| Formula | System | Functional | Remark | Base-10 logarithm of the uptake rate on Ru(0001) relative to ZrO$_{2}$ at 250 °C | Base-10 logarithm of the uptake rate on Ru(0001) relative to ZrO$_{2}$ at 350 °C |
|---|---|---|---|---|---|
| uncovered Ru(0001) compared with hydroxyl-covered monoclinic ZrO$_{2}$($\bar{1}$11), bridging OH density 4.5 nm⁻² | initial uptake of bis(ethylcyclopentadienyl)ruthenium after the inhibitor acetic acid (100 Pa; a layer with a one-molecule gap in each cell wherever it stays), precursor at 10 Pa | transition-state theory on optB88-vdW//r2SCAN+rVV10 (no better than guessing on published processes) | r2SCAN+rVV10 missed its lab check on sticking probabilities; first steps on ideal surfaces, not a film's selectivity; this approach missed its lab check on selectivity; uptake on Ru(0001) is rough; uptake on ZrO2 may be too low | 12.9 | 10.9 |